Computed values

Crystal	Space group	System	Theory	Theoretical minimum vertical band gap [eV]
LuBrI2	P2_1/m, No. 11	-1.5% biaxial strain in the (010) plane	r²SCAN0	4.503